When Fr₂I₅NbSe (#107) (at the lattice parameters of Fr₂NbSeBr₅) is calculated with HSE06 hybrid DFT, the mean distance to the nearest neighbour is 2.951 Å and the mean distance from the I site to its first shell of neighbours is 2.825 Å.

We ran r²SCAN+rVV10 on Sc₂SeTe₂ (#166) (shear strain of +0.75% between the [11̄00] and [112̄0] directions) and found that its mean distance to the nearest neighbour is 2.823 Å, its shortest distance from Sc to its first shell of neighbours is 2.815 Å and its longest distance from Sc to its first shell of neighbours is 2.874 Å.

When CsCdAs (C2/m) (on the lattice of CsZnAs) is calculated with r2SCAN meta-GGA, the mean distance to the nearest neighbour is 2.889 Å and the mean distance from the Cd site to its 5 nearest neighbours is 2.724 Å.

We ran r2SCAN meta-GGA on Cd₂SSe₃Sn₂ (#25) (at the lattice parameters of Pb₂Sn₂SSe₃) and found that its mean distance to the nearest neighbour is 2.757 Å and its mean distance from the Cd site to its 6 nearest neighbours is 2.948 Å.